First-principles data

Formula; Space group; Case; Theory; Transition level above valence band (+1/0) [eV]; Transition level below conduction band (+1/0) [eV]
ordered Mg0.5Zn0.5O; P3m1; substitutional aluminum impurity at the zinc site (Al_Zn); HSE06 hybrid DFT; 3.46; 0.08